DFT results

| Formula | Symmetry | Theory | Formation energy [eV per atom] |
|---|---|---|---|
| BaZrSe₃ | Cmmm | PBEsol | -1.60 |
| Mg2LiAg | Fm-3m | r2SCAN+rVV10 | -0.18 |
| Al₃As₃Si₃SeS₂ | P31m | SCAN+rVV10 | -0.54 |
| HgZn2Te3 | C2 | r²SCAN | -0.32 |